First-principles data

When Zr2Nb3C2N3 (R3m, No. 160) (at 3 GPa) is calculated with DFT (PBEsol), the calculated energy gap is 0.00 eV. When FeCo2Ni (P4mm, No. 99) is calculated with PET-OMat-S (machine-learned potential), the lowest optical phonon frequency at Γ (imaginary shown as negative) is 134.7 cm-1. When Y2Sc2Al3N7 (R-3m, No. 166) is calculated with DFT (PBE), the electron effective mass is 0.31 m_e. When Fe2PtNi (Cmmm, No. 65) is calculated with SevenNet-0 (machine-learned potential), the Hill shear modulus is 58.23 GPa, the modulus of elasticity (Hill average) is 148.8 GPa, the Poisson's ratio from the Hill-averaged bulk and shear moduli is 0.278, the v_L (polycrystal) is 3.960 km s⁻¹, the isotropic aggregate V_S is 2.197 km s⁻¹ and the Debye temperature Θ_D from the average sound velocity is 313.3 K.